First-principles data

lithium and indium co-doped zinc blende ZnO, 25 at.% Li and 25 at.% In on the cation sublattice, fully relaxed Zn24Li12In12O48 supercell, one special quasi-random structure by GGA-PBEsol (remark: not checked against measurements) -> energy referenced to the wurtzite polymorph 32.7 meV per formula unit
B3 (zinc blende) ZnO containing 4.17 at.% substitutional Na (cation-site basis) and 2.08% compensating V_O (O-site basis), fully relaxed Zn46Na2O47 supercell, one special quasi-random structure by r²SCAN (remark: not checked against measurements) -> energy referenced to the wurtzite polymorph 19.8 meV per formula unit
magnesium and germanium co-doped zinc blende AlN, 16.7 at.% Mg and 16.7 at.% Ge on the cation sublattice, fully relaxed Al32Mg8Ge8N48 supercell, one special quasi-random structure by HSE06 on r2SCAN+rVV10 geometries (remark: not checked against measurements) -> energy referenced to the wurtzite polymorph 25.3 meV per formula unit
rs-AlN with 25 cation% Ca and 25 cation% Ge, fully relaxed Al24Ca12Ge12N48 supercell, one special quasi-random structure by LDA (remark: the same calculation in r2SCAN+rVV10 missed its lab check) -> energy referenced to the wurtzite polymorph 283.0 meV per formula unit
B3 (zinc blende) AlN containing 12.5 at.% substitutional Mg (cation-site basis) and 4.17% compensating V_N (N-site basis), fully relaxed Al42Mg6N46 supercell, one special quasi-random structure by LDA (remark: not checked against measurements) -> energy referenced to the wurtzite polymorph 76.5 meV per formula unit
rock salt ZnO with Li on 16.7% of the cation sites and Sc on 16.7% of the cation sites, stress-free, one quasi-random Zn32Li8Sc8O48 cell by r²SCAN (remark: the same calculation in r2SCAN+rVV10 missed its lab check) -> energy referenced to the wurtzite polymorph -10.8 meV per formula unit
AlN in the flat-layer P6_3/mmc-type hexagonal structure (planarity imposed), with Sr on 4.17% and Zr on 4.17% of cation sites, fully relaxed Al44Sr2Zr2N48 supercell, one special quasi-random structure by HSE06 on r2SCAN+rVV10 geometries (remark: not checked against measurements) -> energy referenced to the wurtzite polymorph 232.8 meV per formula unit
Zn0.67Mg0.33O in the NaCl (B1) structure containing 4.17% strontium on the metal sites, fully relaxed Zn30Mg16Sr2O48 supercell, one special quasi-random structure by LDA (remark: the same calculation in r2SCAN+rVV10 missed its lab check) -> energy referenced to the wurtzite polymorph 62.3 meV per formula unit
zinc blende Al0.75Sc0.25N with As on 4.17% of the anion sites, stress-free, one quasi-random Al36Sc12N46As2 cell by HSE06 on r2SCAN+rVV10 geometries (remark: not checked against measurements) -> energy referenced to the wurtzite polymorph 108.8 meV per formula unit
h-BN-like GaN with 4.17% Fe substitution on the cation sublattice, layers constrained to be planar, fully relaxed Ga46Fe2N48 supercell, one special quasi-random structure by r2SCAN+rVV10 (remark: not checked against measurements) -> energy referenced to the wurtzite polymorph 470.4 meV per formula unit
rs-AlN with 12.5 cation% Mg and 4.17 cation% W, fully relaxed Al40Mg6W2N48 supercell, one special quasi-random structure by r²SCAN (remark: the same calculation in r2SCAN+rVV10 missed its lab check) -> energy referenced to the wurtzite polymorph 220.0 meV per formula unit
AlN in the flat-layer P6_3/mmc-type hexagonal structure (planarity imposed), with B on 12.5% and Gd on 12.5% of cation sites, fully relaxed Al36B6Gd6N48 supercell, one special quasi-random structure by r²SCAN (remark: not checked against measurements) -> energy referenced to the wurtzite polymorph 296.9 meV per formula unit
AlN in the flat-layer P6_3/mmc-type hexagonal structure (planarity imposed), with In on 12.5% and La on 12.5% of cation sites, fully relaxed Al36In6La6N48 supercell, one special quasi-random structure by r²SCAN (remark: not checked against measurements) -> energy referenced to the wurtzite polymorph 311.3 meV per formula unit
lithium and titanium co-doped zinc blende AlN, 2.08 at.% Li and 4.17 at.% Ti on the cation sublattice, fully relaxed Al45Ti2LiN48 supercell, one special quasi-random structure by r2SCAN+rVV10 (remark: not checked against measurements) -> energy referenced to the wurtzite polymorph 59.1 meV per formula unit
layered hexagonal (held flat) Al0.67Sc0.33N with Ti on 8.33% of the cation sites and C on 8.33% of the anion sites, stress-free, one quasi-random Al28Sc16Ti4C4N44 cell by r2SCAN+rVV10 (remark: not checked against measurements) -> energy referenced to the wurtzite polymorph 59.9 meV per formula unit
AlN in the flat-layer P6_3/mmc-type hexagonal structure (planarity imposed), with Sr on 12.5% and Sn on 12.5% of cation sites, fully relaxed Al36Sr6Sn6N48 supercell, one special quasi-random structure by r²SCAN (remark: not checked against measurements) -> energy referenced to the wurtzite polymorph 284.7 meV per formula unit
sodium and aluminum co-doped zinc blende ZnO, 4.17 at.% Na and 4.17 at.% Al on the cation sublattice, fully relaxed Zn44Na2Al2O48 supercell, one special quasi-random structure by GGA-PBEsol (remark: not checked against measurements) -> energy referenced to the wurtzite polymorph 23.3 meV per formula unit
rs-GaN with 6.25 cation% Mg and 2.08 cation% W, fully relaxed Ga44Mg3WN48 supercell, one special quasi-random structure by r2SCAN+rVV10 (remark: this method missed its lab check) -> energy referenced to the wurtzite polymorph 758.5 meV per formula unit
layered hexagonal ZnO, held flat, with Sn substituted on 2.08% of cation sites and 2.08% of cation sites left vacant for charge compensation, fully relaxed Zn46SnO48 supercell, one special quasi-random structure by LDA (remark: not checked against measurements) -> energy referenced to the wurtzite polymorph 92.1 meV per formula unit
cubic rocksalt (B1) Zn0.67Mg0.33O doped with lanthanum on 12.5% of the cation sites, charge-balanced by vacancies on 6.25% of the cation sites, fully relaxed Zn23Mg16La6O48 supercell, one special quasi-random structure by LDA (remark: the same calculation in r2SCAN+rVV10 missed its lab check) -> energy referenced to the wurtzite polymorph 38.5 meV per formula unit
rock salt AlN with Mg on 25% of the cation sites and Hf on 25% of the cation sites, stress-free, one quasi-random Al24Mg12Hf12N48 cell by r²SCAN (remark: the same calculation in r2SCAN+rVV10 missed its lab check) -> energy referenced to the wurtzite polymorph 3.2 meV per formula unit
layered hexagonal (held flat) AlN with Li on 12.5% of the cation sites and Hf on 25% of the cation sites, stress-free, one quasi-random Al30Hf12Li6N48 cell by LDA (remark: not checked against measurements) -> energy referenced to the wurtzite polymorph 3.1 meV per formula unit
zb-AlN:Fe with Fe on 16.7% of cation sites, fully relaxed Al40Fe8N48 supercell, one special quasi-random structure by r2SCAN+rVV10 (remark: not checked against measurements; an electronic state is unsure) -> energy referenced to the wurtzite polymorph 41.6 meV per formula unit